Sb6SSe4Te4 [Cm], 2D sheet, layer number N = 1
functional: DFT-LDA
remark: doubtful
electron affinity: 4.90 eV

BaSi [Cmcm], (001) face, 22.5 Å slab
functional: GGA-PBE
remark: doubtful: it includes the strain energy of another functional's geometry
surface energy: 0.44 J/m2